Calculated properties

Formula & Space group & Theory & ΔH$_{f}$ [eV/atom] \\
\hline
Zn$_{2}$PtIr & P4/mmm, #123 & revTPSS & -0.4 \\
AlMn$_{2}$BiPbO$_{8}$ & C2/m, #12 & r2SCAN+U+rVV10 & -2.0 \\